At the r2SCAN level, MnGaAl2 in I4/mmm shows a net moment of 0.00 μB/atom.
At the r2SCAN level, LaAl₄C₃N in C2/m shows a net moment of 0.00 μB/atom.
At the r2SCAN level, Cs₄TeO₅ in C2 shows a net moment of 0.00 μB/atom.
According to r2SCAN, AcSBr in R3̄m has a net moment of 0.00 μB/atom.
According to r2SCAN, Mg₂GeSeBrCl₃ in P3m1 has a net moment of 0.00 μB/atom.
According to r2SCAN+rVV10, Cd₁₅SnTe₁₆ in I4̄3m has a net moment of 0.00 μB/atom.
According to r2SCAN, Pb₂HfO₆ in P4₂/mnm has a net moment of 0.00 μB/atom.
At the r2SCAN level, selenium monosulfide in P3₂21 shows a net moment of 0.00 μB/atom.
At the r2SCAN level, La2Be31Si2 in P-6 (remark: the magnetic order is undecided) shows a net moment of 0.03 μB/atom.
At the PBEsol level, Th₂CuAu₃ in P6/mmm shows a net moment of 0.00 μB/atom.
At the r2SCAN level, LiMgPt₂ in Fm3̄m shows a net moment of 0.00 μB/atom.
At the r2SCAN+rVV10 level, Tl2S in Fd-3m shows a net moment of 0.00 μB/atom.